With PBEsol+DMFT, we obtain for CoLiRbSe₂ (No. 119) (remark: not the ground state) a theoretical bandgap of 0.00 eV. With r2SCAN0, we obtain for LuYH₂O₂S₂ (No. 6) a theoretical bandgap of 4.73 eV. Calculations on Ge₂S₃ (No. 62) with vdW-DF2 yield a theoretical bandgap of 0.38 eV. Calculations on MoTaN₂ (No. 25) (Pmm2 atomic arrangement with 17% mixed pairs) with HSE06 yield a theoretical bandgap of 0.00 eV. With HSE06, we obtain for HgCs (No. 2) a theoretical bandgap of 0.00 eV. Calculations on Ga₆InAs₆Sb (No. 160) with SOGGA11-X yield a theoretical bandgap of 1.87 eV. With HSE06, we obtain for AlAsO₄ (No. 20) a theoretical bandgap of 6.20 eV. With BLYP, we obtain for Ir₈ReMn (No. 83) (spin spiral with a rotation angle of 120°) a theoretical bandgap of 0.00 eV. With PBEsol, we obtain for Pt₃Co₂ (No. 12) a theoretical bandgap of 0.00 eV. With HSE06, we obtain for Al₅NiWTa (No. 25) a theoretical bandgap of 0.00 eV. With HSE06, we obtain for Cu3AsS4 (P-43m) (-1.6% biaxial strain in the (001) plane) a theoretical bandgap of 0.00 eV. When unstrained Cu3AsS4 (phase not stated) is measured, the band gap is 1.24 eV (298 K). With PBEsol, we obtain for V₃MoO₈ (No. 10) a theoretical bandgap of 0.00 eV. With evGW0@r2SCAN, we obtain for In4Ga2P5As (P3m1) (+1.5% uniaxial strain along [1-100]) a theoretical bandgap of 0.91 eV. With EV93, we obtain for Sn₂La₅O₁₂ (No. 12) a theoretical bandgap of 0.00 eV. With B1WC, we obtain for KBrCl6 (C2/m) a theoretical bandgap of 3.04 eV. Calculations on MnK₂Cl₄Br₂ (No. 139) (-1.2% uniaxial strain parallel to [001]) with PBEsol yield a theoretical bandgap of 0.65 eV. Calculations on Ta₃HfC₃Si (No. 160) with LDA yield a theoretical bandgap of 0.00 eV. Calculations on Y₂NBi (No. 129) (shear strain of +2.25% between the [100] and [001] directions) with vdW-DF-C09 yield a theoretical bandgap of 0.00 eV. With HSE06, we obtain for In₂Ga₃Y₃N₈ (No. 10) a theoretical bandgap of 2.24 eV. Calculations on Co₄V₃TaGe₄ (No. 2) with HSE06 yield a theoretical bandgap of 0.00 eV. With PBEsol+SOC, we obtain for CoOs₄Hf₅ (No. 123) ((001) in-plane biaxial strain of -3%) a theoretical bandgap of 0.00 eV. With HSE12, we obtain for Au6In5Bi (R32) (+3% uniaxial strain along [1-100]) a theoretical bandgap of 0.00 eV. With GW (G0W0 from HSE06), we obtain for AlNi₂Hf₂As (No. 122) (+2% uniaxial strain parallel to [001]) a theoretical bandgap of 1.04 eV. Calculations on C₆F₄I₂ (No. 14) with r2SCAN+D3(BJ) yield a theoretical bandgap of 3.24 eV. Calculations on AlBr₂I (No. 12) with DD-RSH-CAM yield a theoretical bandgap of 4.94 eV. Calculations on Pt₂TaS₃Se₃ (No. 8) with HSE06+D3(BJ) yield a theoretical bandgap of 0.00 eV. Calculations on Sb₃S₃O₂ (No. 139) ((001) in-plane biaxial strain of -4.5%) with rev-vdW-DF2 (remark: doubtful: the gap is so narrow that the bands may be crossed or inverted) yield a theoretical bandgap of 0.13 eV. With r²SCAN, we obtain for NiAlO₃ (No. 161) (fixed TiNiO₃ cell) a theoretical bandgap of 0.00 eV. Calculations on B₆NP₄As (No. 156) with TPSS yield a theoretical bandgap of 0.31 eV. With LDA, we obtain for W₃S₂Se₂Te₂ (No. 156) (remark: doubtful: the gap is so narrow that the bands may be crossed or inverted) a theoretical bandgap of 0.05 eV. With rVV10, we obtain for C10HgMn2O10 (P-1) (at 3 GPa) a theoretical bandgap of 2.68 eV. With HSE06, we obtain for a nanosheet of ordered SnSe₀.₅Te₀.₅ (biaxial strain ε∥ = +2%) a theoretical bandgap of 1.44 eV.